Calculated properties

With r²SCAN+rVV10, we obtain for the point defect Sb_Sn (site 2 of 3) in trigonal Sn5Te7 (tin telluride) [P-3m1, no. 164] (1 in 15) a cell parameter a of 4.273 Å, a lattice constant c of 24.15 Å, an avg. dopant–NN distance (6 neighbors) of 3.094 Å and a volumetric strain based on volume per atom of 0.252 %. With DFT (LDA), we obtain for the (100) surface of Zr4TiIn3 [I4/mmm] (8.7 Å film) an electron work function of 4.08 eV. Calculations on tetragonal InAl2P2As [I-4m2, no. 119] with DFT-PBEsol yield a compression modulus of 75 GPa. With rev-vdW-DF2, we obtain for a (110)-oriented surface of monoclinic SrIn2I4 (strontium indium iodide) [C2/m, no. 12] (13.3 Å film) (remark: doubtful: it includes the strain energy of another functional's geometry) a surface energy per unit area of 0.23 J m-2. Calculations on a neutral Sc vacancy (11-fold site) in Sc4RhNi2 [R-3m] (28-atom cell, from the pure elements) with DFT-PBEsol yield a defect formation enthalpy ΔH_f of 1.76 eV. Calculations on monoclinic PdNb2TeSe5 [Cm, no. 8] with rev-vdW-DF2 yield a theoretical energy gap of 0.00 eV. With HSE03, we obtain for a (001)-oriented surface of cubic Mo3Pd2N (molybdenum palladium nitride) [P4_132, no. 213] (5.1 Å film) an electron work function of 4.30 eV. Calculations on orthorhombic ordered InSe0.5S0.5 (110) [Pmn2_1, no. 31] (11.4 Å film) with PBEsol+D3(BJ) yield a conduction band minimum below the vacuum level of 4.86 eV.